Simulation summary

According to LDA, PbZnSeTe in R3m has a N(E) within ~0.2 eV of E$_{F}$ of 0.121 states/eV per atom.

At the revPBE level, ZrWTe$_{8}$ in P422 (constrained to the TiWTe$_{8}$ lattice) shows a N(E) within ~0.2 eV of E$_{F}$ of 0.281 states/eV per atom.

At the SCAN level, ordered Nb$_{0.5}$Ta$_{0.5}$C in P4/mmm shows a N(E) within ~0.2 eV of E$_{F}$ of 0.327 states/eV per atom and a mean Fermi velocity ⟨v$_{F}$⟩ of 8.972 10⁵ m/s.

At the LDA level, C15 CaAl$_{2}$ in Fd-3m shows a N(E) within ~0.2 eV of E$_{F}$ of 0.475 states/eV per atom.